C4H8N3O4As (P1), on the lattice of C4H8N3O4P / TASK (remark: doubtful) / effective mass of electrons: 6.59 m_0
CN2OSe2 (P2_12_12_1) / rev-vdW-DF2 / effective mass of electrons: 1.33 m_0
3R-silver indium oxide / GAM / effective mass of electrons: 0.24 m_0
N-niobia (C2/m), -3.6% biaxial strain in the (001) plane / HSE06 / effective mass of electrons: 0.85 m_0 [measured: unstrained Nb2O5 (phase not stated): electron mass = 3 m_e (density-of-states)]
Br4Rb2S (I4/mmm), +4.5% shear strain between [100] and [001] / r²SCAN (remark: doubtful) / effective mass of electrons: 0.72 m_0
CaGa2Se2Te2 (Cccm) / r²SCAN / effective mass of electrons: 0.34 m_0
AlPRb (C2/m), -0.8% uniaxial strain along [010] / HSE06 / effective mass of electrons: 0.45 m_0
AgAlKS4Tl (I-4) / GGA-PBEsol / effective mass of electrons: 0.26 m_0
zircon-type lutetium orthovanadate (I4_1/amd), +0.5% uniaxial strain along [110] / GGA-PBEsol / effective mass of electrons: 1.09 m_0
Bi2GeO5 (Cmc2_1) / r²SCAN / effective mass of electrons: 0.50 m_0
SSeSn (Ima2) / rVV10 / effective mass of electrons: 0.55 m_0
C2H8MnN2O4Te2 (P2_1/c), at 8 GPa / r²SCAN / effective mass of electrons: 0.61 m_0
C8H9NOS (P-1), at 1.5 GPa / r²SCAN+D3(BJ) (remark: doubtful) / effective mass of electrons: 2.76 m_0
Mn3O6W (R-3), -1.5% uniaxial strain along [11-20], other dimensions held / r²SCAN (remark: not the ground state; doubtful) / effective mass of electrons: 1.81 m_0
CaOF (C2/m) / r²SCAN+rVV10 / effective mass of electrons: 1.29 m_0
Pb2SnSiAs4 (I-4) / GLLB-SC / effective mass of electrons: 0.47 m_0
O4SiSn (P4_122) / OFR2 / effective mass of electrons: 0.55 m_0
C2H4N2S2 (P2_1/c) / rVV10 / effective mass of electrons: 1.35 m_0
Ge2I6Sr (C2/m), +2% biaxial strain in the (001) plane, other dimensions held / rev-vdW-DF2 / effective mass of electrons: 0.50 m_0
lead sulphide (PbS) (Cmcm) / r²SCAN+rVV10 / effective mass of electrons: 0.25 m_0 [measured: PbS (Fm-3m): electron mass = 0.16 m_e (300 K, n-type, 1-17e17 cm-3, apparent Faraday mass assuming spherical energy surfaces, Faraday rotation)]
KSeO4 (P-1), +2.25% uniaxial strain along [100], other dimensions held / GGA-PBEsol / effective mass of electrons: 1.43 m_0
MnGeO2 (Cmc21), +2% biaxial strain in the (010) plane / r²SCAN+rVV10 / effective mass of electrons: 0.49 m_0
F2H4K3Rb3 (C2) / HSE12s / effective mass of electrons: 0.63 m_0
SeTeZn2 (P-4m2) / r²SCAN / effective mass of electrons: 0.12 m_0